ligand-exchange pathway from HfCl4 + In(CH3)3 to Hf(CH3)Cl3 + In(CH3)2Cl in the gas phase / ωB97X-D3(BJ) / length of the reacting Hf–Cl bond in the first reactant: 2.31 Å / Mayer bond order of the first reactant's reacting hafnium–chlorine bond: 1.17 / net charge on the Hf atom in reactant 1 by Hirshfeld partitioning: 0.66 e / reacting In-C bond distance in reactant 2: 2.15 Å / Mayer bond order of the reacting In-C bond in the second reactant: 1.03 / Hirshfeld charge of the indium atom in the second reactant: 0.60 e